According to r²SCAN, CaLa2ZrO6 [R-3] has a me* of 8.40 mₑ.